First-principles data

| Compound | System | Method | Remark | Result |
|---|---|---|---|---|
| adsorbed SiH$_{2}$I$_{2}$ → adsorbed SiHI$_{2}$ + adsorbed H on Ni/Si-terminated NiSi(111) bearing 1.9 Me-amd ligands per nm² | 1.54 nm² cell, Me-amd: N,N'-dimethylacetamidinate | r²SCAN+rVV10//rev-vdW-DF2 | the same calculation in rev-vdW-DF2 missed its lab check on clean surfaces' barriers; the layer rearranges into a higher form than its reference, and a lower one may exist; the search may have missed a lower arrangement of the layer; getting through the layer probably has a higher barrier; only an estimate, as no saddle converged | reverse activation barrier from the separately adsorbed products 1.45 eV; energy of the activated complex relative to the reactant in the gas phase -0.58 eV |
| dissociation of adsorbed SiH$_{2}$I$_{2}$ into adsorbed SiHI$_{2}$ and H on Co/Si-terminated CoSi(100) with 8.5 preadsorbed Cl atoms per nm² | A = 1.17 nm² | rev-vdW-DF2 | this method missed its lab check on clean surfaces' barriers; the surface itself rearranges; the layer rearranges into a higher form than its reference, and a lower one may exist | reverse activation barrier from the separately adsorbed products 0.51 eV |
| dissociation of adsorbed CH$_{4}$ into adsorbed CH$_{3}$ and adsorbed H on the Si-terminated (111) surface of CoSi$_{2}$ precovered with 5.4 CH$_{3}$ per nm² | A = 1.12 nm² | r²SCAN+rVV10//rev-vdW-DF2 | the same calculation in rev-vdW-DF2 missed its lab check on clean surfaces' barriers; the surface itself rearranges; the layer rearranges into a lower form than its reference | reverse activation barrier from the separately adsorbed products 1.86 eV |
| the reaction AlH(CH3)2* → Al(CH3)2* + H* on Al-terminated RuAl(100) precovered with 1.9 dmbd per nm² | 1.61 nm² cell, dmbd: 2,3-dimethylbutadiene | rev-vdW-DF2 | this method missed its lab check on clean surfaces' barriers; the program warned about an electronic state | reverse activation barrier from the separately adsorbed products 0.93 eV |
| WSi$_{2}$(112) surface reaction SiF$_{4}$* → SiF$_{3}$* + F* (tetragonal structure, Si-terminated slab, 14.5 at./nm² of preadsorbed Si) | A = 1.24 nm² | rev-vdW-DF2 | this method missed its lab check on clean surfaces' barriers; the surface itself rearranges; an adsorbed state may be short-lived; the barrier may be far too high, as the path may not begin at the reactant's lowest pose; the search may have missed a lower arrangement of the layer; DFT didn't follow the whole path | reverse activation barrier from the separately adsorbed products 1.71 eV |
| HCOOH* → COOH* + H* on ethylbenzene-precovered Ru(10-15) (1.8 molecules/nm²) | 1.69 nm² cell, PhEt: ethylbenzene | RPBE//rev-vdW-DF2 | the saddle is mainly another motion than the bond's breaking; the top lies below the separated reactants or products | reverse activation barrier from the separately adsorbed products 0.70 eV |
| the reaction Mo(C6H6)* → Mo* + C6H6* on Mo(321) precovered with 16.2 O per nm² | 1.11 nm² cell | r²SCAN+rVV10//rev-vdW-DF2 | the same calculation in rev-vdW-DF2 missed its lab check on clean surfaces' barriers; the surface itself rearranges; the layer rearranges into a higher form than its reference, and a lower one may exist; a lower path may have been missed; only an estimate, as no saddle converged; the top lies below the separated reactants or products | reverse activation barrier from the separately adsorbed products -0.06 eV |
| SiHCl$_{3}$* → SiCl$_{3}$* + H* on Ru/Si-terminated RuSi(110) (CsCl-type) with 14.4 Si per nm² already adsorbed | A = 0.97 nm² | RPBE//rev-vdW-DF2 | the surface itself rearranges | reverse activation barrier from the separately adsorbed products 1.46 eV |
| the reaction Si2H6* → SiH3SiH2* + H* on Ni-terminated δ-Ni2Si(100) (axes b < a < c) precovered with 13.4 Si per nm² | 1.05 nm² cell | RPBE//rev-vdW-DF2 | the surface itself rearranges | reverse activation barrier from the separately adsorbed products 2.02 eV; energy of the activated complex relative to the reactant in the gas phase 0.87 eV |
| dissociation of adsorbed CH$_{4}$ into adsorbed CH$_{3}$ and H on Al(CH$_{3}$)-precovered Al/Co-terminated CoAl(110) (6.6 Al(CH$_{3}$)/nm²) | A = 0.91 nm² | optB88-vdW//rev-vdW-DF2 | the same calculation in rev-vdW-DF2 missed its lab check on clean surfaces' barriers; the layer rearranges into a higher form than its reference, and a lower one may exist; the barrier may be too high, as the path starts above the reactants' lowest state | reverse activation barrier from the separately adsorbed products 0.58 eV |
| elementary step Si$_{3}$H$_{8}$* → SiH$_{3}$SiH$_{2}$SiH$_{2}$* + H* on the Si termination of Mo$_{3}$Si(110) at 14.8 nm⁻² F precoverage | A = 1.35 nm² | RPBE//rev-vdW-DF2 | the surface itself rearranges; the layer rearranges into a lower form than its reference; the layer has a lower arrangement that the search missed; counts from the reactant's rearranged layer; the top may be too high, as its layer is in a higher form than the reactant's; may include a further rebuilding of the surface | reverse activation barrier from the separately adsorbed products 0.89 eV |
| reaction HCl* → Cl* + H* on Si-terminated PtSi(011) (axes b < a < c) precovered with 6.3 Cl per nm² | A = 1.58 nm² | rev-vdW-DF2 | this method missed its lab check on clean surfaces' barriers; the layer rearranges into a higher form than its reference, and a lower one may exist; the surface itself rearranges | reverse activation barrier from the separately adsorbed products 0.74 eV |
| H elimination from adsorbed Si$_{3}$H$_{8}$ to adsorbed SiH$_{3}$SiH$_{2}$SiH$_{2}$ on Si-terminated IrSi(011) (lattice axes b < a < c) carrying 8.9 Cl/nm² | A = 1.57 nm² | RPBE//rev-vdW-DF2 | the saddle has no imaginary mode on a rigid slab; DFT didn't follow the whole path | reverse activation barrier from the separately adsorbed products 1.37 eV |
| Si$_{2}$H$_{6}$* + F* → SiH$_{3}$SiH$_{2}$* + HF* on Si-terminated tetragonal MoSi$_{2}$(112) at a precoverage of 14.5 F/nm² | A = 1.24 nm² | r²SCAN+rVV10//rev-vdW-DF2 | the same calculation in rev-vdW-DF2 missed its lab check on clean surfaces' barriers; the surface itself rearranges; an adsorbed state may be short-lived; the layer rearranges into a higher form than its reference, and a lower one may exist; the layer has a lower arrangement that the search missed; the barrier may be too high, as the path starts above the reactants' lowest state; may include a further rebuilding of the surface | reverse activation barrier from the separately adsorbed products 1.35 eV |
| elementary step AlH(CH$_{3}$)$_{2}$* → Al(CH$_{3}$)$_{2}$* + H* on the Al termination of Al$_{3}$Ta(110) at 17.9 nm⁻² Ta precoverage | A = 1.4 nm² | r²SCAN+rVV10//rev-vdW-DF2 | the same calculation in rev-vdW-DF2 missed its lab check on clean surfaces' barriers | reverse activation barrier from the separately adsorbed products 1.02 eV; energy of the activated complex relative to the reactant in the gas phase -4.01 eV; change in apparent activation energy relative to the clean surface, both measured from the gas phase -2.60 eV |
| Si$_{2}$H$_{6}$* decomposition to SiH$_{3}$SiH$_{2}$* and H* on the (211) face of rhodium carrying 1.7 acetylacetonate groups per square nanometer | 1.78 nm² cell, acac: acetylacetonate | optB88-vdW//rev-vdW-DF2 | the same calculation in rev-vdW-DF2 missed its lab check on clean surfaces' barriers; only an estimate, as no saddle converged | reverse activation barrier from the separately adsorbed products 3.69 eV; energy of the activated complex relative to the reactant in the gas phase 1.43 eV |
| the reaction SiH3CH3* → SiH2CH3* + H* on Si-terminated TaSi2(10-12) precovered with 7.9 Br per nm² | 1.53 nm² cell | RPBE//rev-vdW-DF2 | the surface itself rearranges; the layer rearranges into a higher form than its reference, and a lower one may exist; the layer has a lower arrangement that the search missed; may include a further rebuilding of the surface; only an estimate, as no saddle converged | reverse activation barrier from the separately adsorbed products 0.93 eV |